Simulation summary

Within r²SCAN+rVV10, a surface Hf atom (bonded to 6 O and H; 1.6 Å below the adsorbate-free surface's top heavy atom; one of 2 alike) beside intact adsorbed Si2H6 on HfO2(-111) (monoclinic, hydroxylated, 2.3 terminal OH nm⁻² + 2.3 bridging OH nm⁻²) (areal coverage of 0.76 per square nanometer) is found to have a minimum Hf–O bond length of 2.00 Å, a Hf-O bond length (max) of 2.30 Å and a d(Hf–H) of 2.07 Å.